IrPt (R-3m) by HSE (remark: doubtful: it includes the strain energy of another functional's geometry) → energy relative to the I41/amd structure 26.76 meV/atom
CdPb5S2Se4 (P1) by mBJ → calculated smallest direct gap 1.113 eV
C₈H₁₈N₂Se₄ (C2/m), on the lattice of C8H18N2S4 by HSE06+D3 → mean distance to the nearest neighbour 1.199 Å, mean distance from the Se site to its first shell of neighbours 1.818 Å
BaPdSn₂ (Cmcm) by PET-MAD-S 1.6 (machine-learned potential) → energy of formation -0.76 eV per atom
BaCuN (C2/c) by HSE12s → calculated band gap 0.68 eV
Mn₂FeAl₃ (P4/mmm) by DFT-LDA (remark: doubtful: it includes the strain energy of another functional's geometry) → energy of formation -0.25 eV per atom
Mg₂Mn₂S₃Te (Cm), spins 120° spiral by DFT-LDA → net moment 0.00 μB per atom
Mn₆ZnSn (P-6m2), on the lattice of Mn6ZnGe by HSE → calculated band gap 0.00 eV
Zr₂IrRu₃ (R-3m), +0.75% biaxial strain in the (0001) plane by SCAN → calculated band gap 0.00 eV
CsTaF₆ (R-3) by HSE → calculated band gap 8.11 eV
Fe₄AlSi₃ (P4/mmm) by LAK → volume 10.6 Å³ per atom
Nb₃TeBr₇ (P3m1), on the lattice of Nb3TeI7 by r2SCAN+D3(BJ) (remark: doubtful) → hole mass (harmonic mean over directions) 2.893 m_e
Fe₇InCN (P4₂/mmc) by GGA-PBEsol → energy of formation -0.03 eV per atom
CHF₃ (P6₃), at 8 GPa by r2SCANh → calculated band gap 12.20 eV
CoSe₂ (C2/m) by WC → density of states within about 0.2 eV of the Fermi level 0.355 states/eV per atom
PtPdSi (Amm2) by GGA-PBEsol → calculated band gap 0.00 eV